| Compound | Theory | Remark | Valence offset (film less substrate) [eV] | Conduction offset (film less substrate) [eV] |
|---|---|---|---|---|
| Pm-3m Ca3BiN (100)/I-42d SiO2 (001) | r2SCAN+rVV10 with HSE06 band edges | - | 5.94 | -1.17 |
| Pna21 LiB3O5(100) on R-3c Ba3W2O9(01-12) | r2SCAN+rVV10 with HSE06 band edges | - | -0.05 | 3.44 |
| I41/amd LuVO4(110) on P41212 TeO2(101) | r2SCAN+rVV10 with HSE06 band edges | - | -1.41 | -1.12 |
| Pmc21 AlGaN2 (010) [wurtzite (10-10)]/P42/mnm SnO2 (110) | r2SCAN+rVV10 with HSE06 band edges | - | 1.26 | 2.79 |
| Cmc21 SrBi2Ta2O9 (100)/P4/nmm SnO (001) | r2SCAN+rVV10 with HSE06 band edges | - | -2.96 | 0.53 |
| F-43m AlP (110)/F-43m ZnTe (110) | r2SCAN+rVV10 with HSE06 band edges | - | -0.60 | -0.37 |
| Fm-3m Li2Te (111)/P21/m In6S7 (001) | r2SCAN+rVV10 with HSE06 band edges | - | 0.42 | 2.64 |
| P-4m2 AlInAs2 (112) [zincblende (110)]/I-42d CuInSe2 (110), lattice match 2 | r2SCAN+rVV10 with HSE06 band edges | not checked against measurements | 0.12 | 0.78 |